First-principles data

When Tl2Mn2O7 (Fd-3m) is measured, the saturation moment per atom is 0.498 μB (pyrochlore). We ran r2SCAN+U on pyrochlore Tl2Mn2O7 and found that its net spin moment is 0.5 μB per atom.
We ran DFT (r2SCAN) on Ca2FePdO4 [I4/mmm, #139] and found that its net spin moment is 0.0 μB per atom.
We ran r2SCAN+rVV10 on Ba5In3 [I4/mcm, #140] and found that its net spin moment is 0.1 μB per atom.
We ran DFT (r2SCAN) on LaPd3Al2 [P6mm, #183] and found that its net spin moment is 0.0 μB per atom.
When AlMoO(PO4)2 [P4/ncc, #130] is calculated with r2SCAN+U, the net spin moment is 0.0 μB per atom.
We ran DFT (r2SCAN) on ScPt2Ge [P63/mmc, #194] and found that its net spin moment is 0.0 μB per atom.
We ran DFT (r2SCAN) on PbTa2O6 [P63/mcm, #193] and found that its net spin moment is 0.0 μB per atom.
When Ba3Zn2Sb2Te2 [R-3m, #166] is calculated with r2SCAN+rVV10, the net spin moment is 0.0 μB per atom.